Simulation summary

Q: What does hybrid DFT (HSE06) give for a vacancy–oxygen defect pair (V(Si)–Oᵢ) in 4H-silicon carbide (remark: v_Si–O_i(-2) can rearrange into a lower defect; v_Si–O_i can rearrange into a lower defect)?
A: The (2−/−) thermodynamic transition level above the valence band edge is 2.64 eV and the (2−/−) thermodynamic transition level below the conduction band edge is 0.50 eV.

Q: What does PBE0 give for an aluminum–tantalum defect pair (AlHf–TaHf) in monoclinic hafnium oxide in P2₁/c?
A: The (0/+) thermodynamic transition level above the valence band edge is 1.00 eV, the (−/0) thermodynamic transition level above the valence band edge is 5.24 eV and the (2−/−) thermodynamic transition level above the valence band edge is 5.77 eV.

Q: What does r²SCAN with HSE06 band edges give for an antimony atom occupying a germanium lattice site (SbGe) in chalcopyrite zinc germanium phosphide?
A: The (0/+) thermodynamic transition level above the valence band edge is 1.43 eV, the (0/+) thermodynamic transition level below the conduction band edge is 0.46 eV, the (−/0) thermodynamic transition level above the valence band edge is 1.71 eV and the (−/0) thermodynamic transition level below the conduction band edge is 0.18 eV.

Q: What does PBE0 give for Mg on Si's site next to P on Si's site in β-Si3N4 in P63/m?
A: The (0/+) thermodynamic transition level above the valence band edge is 0.47 eV, the (−/0) thermodynamic transition level above the valence band edge is 1.28 eV and the (3−/−) thermodynamic transition level above the valence band edge is 5.35 eV.

Task: estimate the r²SCAN with HSE06 band edges result for a cerium atom occupying a tantalum lattice site (CeTa) in TaCsB₂O₆ in Pmn2₁.
Answer: (0/+) thermodynamic transition level above the valence band edge 1.25 eV, (0/+) thermodynamic transition level below the conduction band edge 3.69 eV, (−/0) thermodynamic transition level above the valence band edge 1.30 eV, (−/0) thermodynamic transition level below the conduction band edge 3.63 eV, (2−/−) thermodynamic transition level above the valence band edge 4.35 eV and (2−/−) thermodynamic transition level below the conduction band edge 0.58 eV

Q: What does r²SCAN with HSE06 band edges give for a copper interstitial defect (Cuᵢ) in strontium nitrate (Sr(NO₃)₂) in Pa3̄ (remark: further charges may be stable)?
A: The (+/2+) thermodynamic transition level above the valence band edge is 1.02 eV, the (+/2+) thermodynamic transition level below the conduction band edge is 4.86 eV, the (0/+) thermodynamic transition level above the valence band edge is 4.26 eV and the (0/+) thermodynamic transition level below the conduction band edge is 1.62 eV.

Task: estimate the DFT (r2SCAN) result for a nitrogen–hydrogen defect pair (N(B)–Hᵢ) in h-boron nitride in P6₃/mmc (remark: the host may rearrange around N_B–H_i(-1)).
Answer: (−/0) thermodynamic transition level above the valence band edge 3.41 eV and (2−/−) thermodynamic transition level above the valence band edge 3.95 eV

Q: What does hybrid DFT (HSE06) give for Si vacancy in Ba3Ca2Si2N6 in C2/c?
A: The (4−/2−) thermodynamic transition level above the valence band edge is 2.25 eV and the (4−/2−) thermodynamic transition level below the conduction band edge is 0.39 eV.

Q: What does hybrid DFT (HSE06) give for interstitial Se in α-SnSe in Pnma?
A: The (2−/0) thermodynamic transition level above the valence band edge is 0.89 eV and the (2−/0) thermodynamic transition level below the conduction band edge is 0.15 eV.

Q: What does hybrid DFT (HSE06) give for a hydrogen interstitial defect (Hᵢ) in AlGa₇P₈ in F4̄3m?
A: The (−/+) thermodynamic transition level above the valence band edge is 1.24 eV and the (−/+) thermodynamic transition level below the conduction band edge is 1.03 eV.

Q: What does hybrid DFT (HSE06) give for F on O's site in Er2Ge2O7 in P41212 (site 8b at 0.03 0.08 0.87) (remark: 4f levels left out)?
A: The (−/+) thermodynamic transition level above the valence band edge is 4.22 eV and the (−/+) thermodynamic transition level below the conduction band edge is 1.56 eV.

Q: What does r²SCAN with HSE06 band edges give for a lithium atom occupying a zinc lattice site (LiZn) in stannite InZn₂CuSe₄?
A: The (−/0) thermodynamic transition level above the valence band edge is 0.06 eV and the (−/0) thermodynamic transition level below the conduction band edge is 1.37 eV.

Q: What does hybrid DFT (HSE06) give for a zinc-site vacancy (VZn) in Zn₂CaAs₂ in P3̄m1?
A: The (−/0) thermodynamic transition level above the valence band edge is 0.01 eV, the (−/0) thermodynamic transition level below the conduction band edge is 1.27 eV, the (2−/−) thermodynamic transition level above the valence band edge is 0.06 eV and the (2−/−) thermodynamic transition level below the conduction band edge is 1.22 eV.

Task: estimate the r²SCAN+rVV10 with HSE06 band edges result for Br on S's site in TiS3 in P21/m (site 2e at 0.74 0.25 0.45) (remark: further charges may be stable).
Answer: (0/+) thermodynamic transition level above the valence band edge 1.00 eV and (0/+) thermodynamic transition level below the conduction band edge 0.08 eV

Q: What does r²SCAN with HSE06 band edges give for a hafnium atom occupying a scandium lattice site (HfSc) in scandium(III) sulfide (Sc₂S₃) in Fddd (Wyckoff position 16g (0.12, 0.12, 0.04)) (remark: further charges may be stable)?
A: The (0/+) thermodynamic transition level above the valence band edge is 1.97 eV and the (0/+) thermodynamic transition level below the conduction band edge is 0.02 eV.

Task: estimate the r²SCAN with HSE06 band edges result for nitrogen on the silicon site (NSi) in orthorhombic beryllium silicon nitride.
Answer: (0/+) thermodynamic transition level above the valence band edge 2.77 eV, (0/+) thermodynamic transition level below the conduction band edge 3.73 eV, (−/0) thermodynamic transition level above the valence band edge 3.59 eV, (−/0) thermodynamic transition level below the conduction band edge 2.91 eV, (2−/−) thermodynamic transition level above the valence band edge 4.49 eV and (2−/−) thermodynamic transition level below the conduction band edge 2.01 eV

Q: What does hybrid DFT (HSE06) give for interstitial nitrogen (Nᵢ) in hexagonal antiperovskite Ba₃SbN?
A: The (+/2+) thermodynamic transition level above the valence band edge is 0.17 eV, the (+/2+) thermodynamic transition level below the conduction band edge is 1.26 eV, the (0/+) thermodynamic transition level above the valence band edge is 0.60 eV, the (0/+) thermodynamic transition level below the conduction band edge is 0.84 eV, the (−/0) thermodynamic transition level above the valence band edge is 0.92 eV and the (−/0) thermodynamic transition level below the conduction band edge is 0.51 eV.

Task: estimate the DFT (r2SCAN) result for an aluminum atom occupying a silicon lattice site (AlSi) in zircon-type ZrSiO₄.
Answer: (−/0) thermodynamic transition level above the valence band edge 0.11 eV

Task: estimate the hybrid DFT (HSE06) result for Cl on O's site in tetragonal BiOCl in P4/nmm.
Answer: (0/+) thermodynamic transition level above the valence band edge 3.58 eV and (0/+) thermodynamic transition level below the conduction band edge 0.00 eV

Task: estimate the r²SCAN with HSE06 band edges result for S on F's site in SrMgF4 in Cmc21 (site 4a at 0 0.08 0.57) (remark: further charges may be stable).
Answer: (+/3+) thermodynamic transition level above the valence band edge 2.55 eV, (+/3+) thermodynamic transition level below the conduction band edge 6.58 eV, (0/+) thermodynamic transition level above the valence band edge 3.62 eV, (0/+) thermodynamic transition level below the conduction band edge 5.51 eV, (−/0) thermodynamic transition level above the valence band edge 4.50 eV and (−/0) thermodynamic transition level below the conduction band edge 4.63 eV

Q: What does hybrid DFT (HSE06) give for Be on Al's site next to O on As's site in zinc-blende AlAs in F-43m (remark: the host may rearrange around Be_Al–O_As(-2); at or just beyond a band edge in HSE06)?
A: The (2−/0) thermodynamic transition level above the valence band edge is 2.11 eV and the (2−/0) thermodynamic transition level below the conduction band edge is -0.02 eV.

Q: What does hybrid DFT (HSE06) give for a chromium atom occupying a tin lattice site (CrSn) in SnAu₂BaS₄ in C222₁ (remark: further charges may be stable)?
A: The (−/0) thermodynamic transition level above the valence band edge is 0.44 eV, the (−/0) thermodynamic transition level below the conduction band edge is 1.04 eV, the (2−/−) thermodynamic transition level above the valence band edge is 1.46 eV and the (2−/−) thermodynamic transition level below the conduction band edge is 0.02 eV.

Q: What does r²SCAN with HSE06 band edges give for a nitrogen atom occupying an oxygen lattice site (NO) in barium zirconate (BaZrO₃) in I4/mcm (4a position with (x, y, z) = (0, 0, 0.25))?
A: The (2+/3+) thermodynamic transition level above the valence band edge is 1.26 eV, the (2+/3+) thermodynamic transition level below the conduction band edge is 3.44 eV, the (−/0) thermodynamic transition level above the valence band edge is 1.90 eV and the (−/0) thermodynamic transition level below the conduction band edge is 2.80 eV.

Q: What does r²SCAN with HSE06 band edges give for Cl on O's site in Ca3(PO4)2 in R-3m (site 18h at 0.16 0.84 0.57)?
A: The (−/+) thermodynamic transition level above the valence band edge is 4.85 eV and the (−/+) thermodynamic transition level below the conduction band edge is 2.63 eV.